First-principles data

Within DFT (r2SCAN), ZnSnBiSb (space group R3m) (face: (0 0 1)) (remark: on (0001)) is found to have a U_PZC from r2SCAN of -0.60 V and an area-specific electrochemical double-layer capacitance at the r2SCAN level of 12.4 μF/cm².